crystal & space group & functional & net magnetic moment μ [μ_B/atom] \\
\hline
U4Pt2C3 & P4/mmm & GGA-PBE & 0.64 \\
tetragonal Ni2SiP2 & P4_2/nmc & GGA-PBE & 0.00 \\
tetragonal Na-Tl-Bi compound Na2TlBi5 & I4/mmm & r²SCAN & 0.00 \\
Cu2V4O11 & C2/m & r²SCAN & 0.00 \\